- KBe2BO3F2 (R-3c): DFT-PBEsol energy relative to the R32 structure 0.000 meV/atom
- ilmenite-type zinc metastannate (R3̄, rhombohedral): WC (remark: doubtful: it includes the strain energy of another functional's geometry) energy relative to the R32 structure -4.70 meV/atom
- rutile stannic oxide: SevenNet-0+D3(BJ) (machine-learned potential) energy relative to the R32 structure -510.4 meV/atom